DFT results

Li5Ni3N3 (P-62m, no. 189); r2SCAN (remark: the magnetic order is undecided); net magnetic moment: 0.0 μB per atom
WRh5 (Cmcm, no. 63); r²SCAN, intrinsic part, bands filled at 300 K; spin Hall conductivity in r2SCAN: 463 ħ/e S/cm; spin Hall conductivity in r2SCAN with the spin along its own flow: 295 ħ/e S/cm
CuZn2GaSe4 (I-4); HSE06; theoretical least direct gap: 1.64 eV; theoretical band gap with spin-orbit coupling: 1.54 eV; density: 5.31 g/cm³; energy above competing phases: 6 meV/atom
Sn2Te3 (R-3m, no. 166); HSE06+D3 (remark: without scattering by electrons; metallic, and in good metals electrons carry most of the heat; the lattice part leaves out scattering by electrons, so may be too high); lattice thermal conductivity along a at 300 K by the Boltzmann equation in HSE06: 2.65 W/(m K); lattice thermal conductivity along b at 300 K by the Boltzmann equation in HSE06: 2.65 W/(m K); lattice thermal conductivity along c at 300 K by the Boltzmann equation in HSE06: 1.82 W/(m K); lattice thermal conductivity in its best direction at 300 K by the Boltzmann equation in HSE06: 2.65 W/(m K); mean lattice thermal conductivity with one isotope of each element at 300 K by the Boltzmann equation in HSE06: 2.41 W/(m K)